DFT results

| Compound | Symmetry | Case | Functional | Result |
|---|---|---|---|---|
| Au$_{3}$CuY$_{3}$CaSi$_{4}$ | P6$_{3}$/mmc | - | r2SCAN | net magnetic moment μ 0.0 μB/atom |
| Mg$_{2}$Ba$_{2}$As$_{2}$S | R$\bar{3}$m | neutral S vacancy | r²SCAN+rVV10 | vacancy-induced change in total magnetic moment 0.95 Bohr magnetons |
| CuRh$_{2}$Fe | Fm$\bar{3}$m | (100) surface | r2SCAN | surface energy 2.3 J/m² |
| MoSeCl | F$\bar{4}$3m | H interstitial | the study of a defect (r²SCAN+rVV10, against HSE06's band edges) | defect formation enthalpy at mid-gap E$_{F}$ under the growth conditions most favourable to the defect 2.12 eV |
| NaSbO2 | C2/c | - | HSE06 | calculated smallest valence-to-conduction band separation at the same k-point 2.69 eV; calculated E$_{g}$^SOC 2.66 eV |
| NaCl-type MnN | - | - | r2SCAN | volume per atom 9 Å3/atom |
| UZrC2 | P4/mmm | - | r2SCAN | formation energy from the elements -0.6 eV/atom |
| Nb$_{8}$Hf$_{8}$CsSi$_{16}$Sb$_{9}$Te$_{7}$ | Cm | - | r²SCAN+rVV10 | crystal density 7.05 g/cm3; energy relative to competing phases 44 meV/atom; cohesive energy 5.28 eV/atom; density of states at the Fermi level 0.23 per eV per atom |